Calculated properties

With ωB97X-D3(BJ), we obtain for the gas-phase ligand exchange Ru(acac)2(CO)2 + BH3 → RuH(acac)(CO)2 + BH2OC(CH3)(CHC(CH3)(O)) (acac: acetylacetonate) a length of the first reactant's ruthenium–oxygen bond undergoing reaction of 2.05 Å, a Mayer bond order of the reacting Ru-O bond in the first reactant of 0.96, a Hirshfeld atomic charge on ruthenium in reactant 1 of 0.45 e, a R_B–H (reacting bond in reactant 2) of 1.20 Å, a B-H Mayer BO (reacting bond, reactant 2) of 0.98 and a B Hirshfeld charge (reactant 2) of 0.18 e.
Calculations on the gas-phase reaction Ru(C2H5)Cp(CO)2 + Si(OH)(OSiH3)3 → Ru(OSi(OSiH3)3)Cp(CO)2 + C2H6 (second reactant: a molecular model of a lone silanol; surface modeled: silica) with ωB97X-D3(BJ) yield an interatomic distance R(Ru-O) of the newly created bond in the first product of 2.06 Å, a MBO of the newly formed Ru–O bond in product 1 of 0.58, a Ru Hirshfeld charge (first product) of 0.40 e, a d(H–C) of the new bond in the second product of 1.10 Å and a Mayer bond order (MBO) of the newly formed H–C bond in the second product of 0.98.